DFT results

* alpha-ZnP2 (P43212): HSE06 hybrid DFT hole Fermi surface complexity factor (HSE06) 4.4, HSE06 hole effective mass along the lightest direction 0.40 m_0, HSE06 hole effective mass along the heaviest direction 0.82 m_0, minimum vertical separation between the two highest valence bands near the VBM (HSE06) 0.00 eV, assured HSE06 complexity factor for holes 4.4, assured hole density-of-states effective mass (HSE06) 1.63 m_0